Computed values

monoclinic CsN3 (cesium nitride) (C2/m) by DFT (r2SCAN) -> V/N 21 Å³/atom